Computed values

HSE06 on r2SCAN geometries run on amorphous In-Ga-Zn oxide (In:Ga:Zn = 5:1:3), H atom (neighbours Zn at 1.74 Å (which has 3 O), In at 1.89 Å (5 O); nearest O at 2.59 and 2.61 Å) at an O vacancy holding two H (charge 0; as two H on metals; the missing O was bonded to 3 In and 1 Zn; nearest metals In at 2.0 Å, In at 2.5 Å, Zn at 2.5 Å, In at 2.7 Å and In at 2.8 Å) (remark: such values missed their lab check, which had only other elements; a learned potential made the glass; includes a lasting rearrangement of the glass) finished: ²H quadrupole coupling constant C_Q = 0.052 MHz, quadrupolar asymmetry = 0.42
HSE06 on r2SCAN geometries run on a-InGaZnO4 (low density, 4.75 g/cc), H atom (neighbours Ga at 1.57 Å (which has 3 O); nearest O at 2.75 and 2.95 Å) at an O vacancy holding two H (charge +2; as one H on metal and a hydroxyl; the missing O was bonded to 1 Ga and 2 Zn; nearest metals Ga at 1.8 Å, Zn at 2.5 Å, Zn at 2.8 Å, In at 3.1 Å and Ga at 3.7 Å) (remark: such values missed their lab check, which had only other elements; a learned potential made the glass) finished: ²H quadrupole coupling constant C_Q = 0.073 MHz, quadrupolar asymmetry = 0.02